DFT results

When F on O's site in amorphous InGaZnO4 of low density (5.24 g/cm³) (charge +1, as a fluoride ion, with F bonded to Ga at 1.83 Å, Zn at 2.12 Å) is calculated with r2SCAN (remark: a learned potential made the glass), the highest local vibrational mode frequency of the defect (harmonic, frozen host) is 484 cm⁻¹ and the net atomic charge of that F from Bader analysis is -0.78 e.

We ran optB88-vdW//rev-vdW-DF2 on the reaction N2* → 2 N* on Rh(111) precovered with 11.9 F per nm² (1.01 nm² cell) (remark: not checked against measurements) and found that its energy of reaction with all species adsorbed separately is 1.48 eV.

We ran PBEsol on an O vacancy in a stack of monoclinic HfO2(010) between Pt(111) electrodes (2.1 Å from the electrode's outer plane at interface 2, at a site bonded to 3 Hf + 1 Pt, 9.4×10¹³ per cm²) (remark: one site in one model; only its sign was checked against measurements) and found that its change in the barrier to electrons at the gate electrode (positive when the effective work function goes up) is -0.29 eV.

When gaseous VOCl2⁻ (triplet, anion of: dichlorooxovanadium) is calculated with ωB97X-D3(BJ), the harmonic frequency ω_1 (of 6 modes, lowest first) is 100 cm⁻¹, the harmonic frequency ω_2 (of 6 modes, lowest first) is 152 cm⁻¹, the harmonic frequency ω_3 (of 6 modes, lowest first) is 182 cm⁻¹, the harmonic frequency ω_4 (of 6 modes, lowest first) is 314 cm⁻¹, the harmonic frequency ω_5 (of 6 modes, lowest first) is 394 cm⁻¹ and the harmonic frequency ω_6 (of 6 modes, lowest first) is 1050 cm⁻¹.

When the gas-phase reaction As(NMe2)3 + NH3 → As(NH2)(NMe2)2 + HNMe2 is calculated with transition-state theory on CCSD(T)//PBE0-D3(BJ) (remark: not checked against measurements; the barrier from the reactants' complex may be much higher), the log10 of the pseudo-first-order rate constant in s⁻¹ at 100 Pa of co-reactant and 200 °C is -13.1, the log10 of the pseudo-first-order rate constant in s⁻¹ at 100 Pa of co-reactant and 300 °C is -10.4 and the log10 of the pseudo-first-order rate constant in s⁻¹ at 100 Pa of co-reactant and 400 °C is -8.5.

We ran HSE06 on the P interstitial (P_i) in wurtzite zinc monoxide [P6_3mc] (remark: a lower state may be missing; the guest may have taken a host atom's site; this method missed its lab check) and found that its highest stable defect charge state is 5 e.

When the elementary step CH3C(CH2)CH2* → TMM* + H* on Mo(111) (TMM = trimethylenemethane) (tmm: trimethylenemethane) is calculated with RPBE//rev-vdW-DF2 (remark: not checked against measurements), the energy of reaction with all species adsorbed separately is -0.39 eV.

We ran r2SCAN+rVV10 on AlMe2Cl adsorbed on α-cristobalite SiO2(101) with 4.9 Cl per nm² (coverage 0.61 per nm², intact) (remark: not checked against measurements; counts from the monomer, though the vapour can be largely dimers; at best metastable, as a reacted form is lower in r2SCAN+rVV10) and found that its ΔE_ads (negative means binding) is -0.49 eV.

When the H-C pair (H_i–C_i) in 4H-carborundum (4H polytype, charge 0, Cs symmetry, local vibrational mode: the 3rd highest of 7, shared by the defect's C and H) is calculated with HSE06 at r2SCAN's lattice, the harmonic frequency ω is 1416 cm⁻¹.

We ran RPBE-D3//r2SCAN+rVV10 on SiMe3(NEt2) adsorbed on amorphous Si3N4 with 4.3 NH2 and 4.3 NH per nm² (coverage 0.86 per nm², intact) (remark: not checked against measurements; one small patch, and a learned potential made the glass; the surface is metastable, as it has a lower form) and found that its ΔE_ads (negative means binding) is -0.86 eV.

We ran HSE06 on H interstitial in amorphous In-Ga-Zn-O (In:Ga:Zn = 1:3:2) (remark: a learned potential made the glass; not checked against measurements; the RPA puts such levels lower in energy; some of its traps are shallow in r2SCAN, and may ionise in a larger cell) and found that its spread (σ) between samples of the ε(+1/-1) level, each charge at its own most stable site is 0.20 eV.

We ran ωB97M-V//ωB97X-D3(BJ) on gaseous Al(NEt2) (name: (diethylamido)aluminium) (remark: not checked against measurements) and found that its AIE is 7.67 eV.

When the gas-phase dissociation AlMe3(PH3) → AlMe2(PH3) + CH3 is calculated with ωB97M-V//ωB97X-D3(BJ) (remark: not checked against measurements), the BDE at 0 K is 3.67 eV.

We ran r2SCAN+rVV10//rev-vdW-DF2 on the step in which adsorbed CH3CH2OH and adsorbed I react to give adsorbed CH3CH2O and adsorbed HI on Cu(111) (remark: not checked against measurements) and found that its energy of reaction with all species adsorbed separately is 1.58 eV.

We ran ωB97M-V//ωB97X-D3(BJ) on the gas-phase dissociation PtI3⁻ → PtI2 + I⁻ (remark: not checked against measurements) and found that its 0 K dissociation energy is 2.37 eV.

We ran a collision-limit estimate on ωB97M(2)//PBE0-D3(BJ) on the gas-phase reaction InCl3(AsH3) → InCl3 + AsH3 (remark: not checked against measurements) and found that its log10(k∞,max/s⁻¹) at 200 °C is 10.4, its log10(k∞,max/s⁻¹) at 300 °C is 11.5 and its log10(k∞,max/s⁻¹) at 400 °C is 12.3.